Calculated properties

Formula & Symmetry & Case & Functional & Remark & Result & observed \\
\hline
ZnS & P3m1 & +2% biaxial strain in the (11-20) plane, other dimensions held & GGA-PBEsol & - & min. optical phonon freq. at Γ (imag. as negative) 27.47 cm^-1; mean high-frequency relative permittivity 6.112; long-wavelength index of refraction (isotropic average) 2.472 & unstrained ZnS (phase not stated): electronic permittivity 5.2; unstrained ZnS (zincblende, F-43m): refractive index 2.36 (single crystal, n0) \\
AuAlS₂ & Pccm & - & r²SCAN+D3(BJ) & - & min. optical phonon freq. at Γ (imag. as negative) 47.01 cm^-1; isotropic average of the lattice thermal conductivity tensor at 300 K 9.114 W/m-K; mean κ_lat of the monoisotopic crystal at T = 300 K 9.172 W/m-K & - \\
Ag2CdGeS4 & I-42m & -2% uniaxial strain along [100] & GGA-PBEsol & - & min. optical phonon freq. at Γ (imag. as negative) 35.00 cm^-1 & - \\
high-pressure clinoenstatite (MgSiO₃) & - & at 4 GPa & GGA-PBEsol & - & min. optical phonon freq. at Γ (imag. as negative) 161.4 cm^-1 & - \\
ordered BaSe₀.₈Te₀.₂ & I4/m & - & HSE06 & - & min. optical phonon freq. at Γ (imag. as negative) 55.09 cm^-1 & - \\
MgZn2CdTe4 & Pm & - & HSE06 & - & min. optical phonon freq. at Γ (imag. as negative) 39.72 cm^-1 & - \\
rock-salt ZrC & - & +2% uniaxial deformation along [111] & HSEsol & - & min. optical phonon freq. at Γ (imag. as negative) 401.7 cm^-1 & - \\
L12 TiIr₃ & - & - & LDA & - & min. optical phonon freq. at Γ (imag. as negative) 134.8 cm^-1 & - \\
AgCuIn & I4mm & under biaxial strain of -4.5% in the (100) plane, other dimensions fixed & GGA-PBEsol & - & min. optical phonon freq. at Γ (imag. as negative) 140.2 cm^-1 & - \\
TaP₂ & P6/mmm & - & PET-MAD-S 1.6 (machine-learned potential) & doubtful: it relaxed to a cell whose proportions differ from the given one's by over 8% & min. optical phonon freq. at Γ (imag. as negative) -175.0 cm^-1 & - \\
Sc3As2S & Immm & -1% biaxial strain in the (100) plane & GGA-PBEsol & - & min. optical phonon freq. at Γ (imag. as negative) 111.8 cm^-1 & - \\
AgHg₂InSe₄ & I4̄2m & -2% isotropic strain within the (001) plane & GGA-PBEsol & - & min. optical phonon freq. at Γ (imag. as negative) 22.14 cm^-1 & - \\
Ni₅Al₃ & Cmmm & - & optB88-vdW & - & min. optical phonon freq. at Γ (imag. as negative) 117.0 cm^-1 & - \\
AgAlS2 & P3m1 & -0.5% biaxial strain in the (10-10) plane & PET-OMAD-S (machine-learned potential) & - & min. optical phonon freq. at Γ (imag. as negative) 44.58 cm^-1 & - \\
KAgSbCl₆ & C2 & - & PET-MAD-S 1.6 (machine-learned potential) & - & min. optical phonon freq. at Γ (imag. as negative) 10.00 cm^-1 & - \\
CsLaTe₂O₈ & P3̄m1 & - & GGA-PBEsol & doubtful: two programs disagree under PBEsol & min. optical phonon freq. at Γ (imag. as negative) 18.78 cm^-1 & - \\